GaAl4P4As in Cm, #8 by r2SCAN -> energy of formation -0.7 eV per atom
TaAlCo2Cu2 in Imm2 by EAM (force field) -> shear modulus (Hill average) 55.16 GPa, Young's modulus (Hill average) 146.9 GPa, highest zone-centre vibration of the computed cell 394.8 cm⁻¹, Poisson's ratio (Hill average) 0.332, longitudinal speed of sound in a polycrystal 4.828 km/s, transverse speed of sound in a polycrystal 2.422 km/s